First-principles data

compound & case & method & remark & transition level above valence band of 4H-SiC (+1/-1) [eV] \\
\hline
near-interfacial H_i defect in the SiO$_2$-on-4H-SiC(11-20) structure & site in a-SiO$_2$ at 2.2 Å from interface no. 1, coordinated by 1 O in the +1 state and by 1 O in the -1 state & TASK & one site in one model; includes a wider rearrangement of the stack; the defect moves or rebonds away from this site; the H stays a proton, with its electrons on the stack's own atoms; its depth differs with its charge; the same calculation in HSE06 missed its lab check & 2.59 \\